Simulation summary

[HSE06 on r²SCAN geometries] amorphous InGaZnO4 quenched at 270 K/ps, Ga atom (bonded to 4 O at 1.82 to 1.89 Å), defect-free, quenched sample 7 (remark: such values missed their lab check; a learned potential made the glass): quadrupole coupling C_Q of ⁷¹Ga = -17.5 MHz
[HSE06 on r²SCAN geometries] amorphous In-Ga-Zn oxide (In:Ga:Zn = 1:3:6), O atom (neighbours Zn at 1.91 Å (which has 3 O), Zn at 1.97 Å (4 O), Zn at 2.17 Å (4 O), In at 2.18 Å (5 O); 1.92 Å from the defect) at an O vacancy holding one H (charge 0; as H on metal; the missing O was bonded to 1 In and 2 Zn; nearest metals Zn at 1.8 Å, In at 2.2 Å, Zn at 2.5 Å, Zn at 2.8 Å and Zn at 3.0 Å) (remark: a learned potential made the glass; it may ionize in a larger cell; this form is never the stable one in HSE06): net s spin on the atom (in its PAW sphere) = 0.010 electrons, net p spin on the atom (in its PAW sphere) = 0.074 electrons